First-principles data

Task: estimate the optB88-vdW//r2SCAN+rVV10 result for the reaction O-[C3H9Si]* + MoOCl4 → O-MoCl4(O[C3H9Si])* at a full inhibitor layer of (dimethylamino)trimethylsilane (bound by SiMe3(NMe2) + H* → SiC3H9* + C2H7N; 2.8 per nm²) on amorphous SiO2 with 4.1 OH per nm² (1.45 nm² cell) (remark: not checked against measurements; one patch of a glass that a learned potential made; the slab has a lower form).
Answer: energy of the transition state with respect to the separated reactants 1.29 eV, transition-state energy relative to the adsorbed state 1.96 eV and ΔE_r for forming the adsorbed products from the non-interacting reactants -0.13 eV